First-principles data

NiTiSc in No. 189 / optB86b-vdW (remark: doubtful: it includes the strain energy of another functional's geometry) / enthalpy of formation: -0.34 eV/atom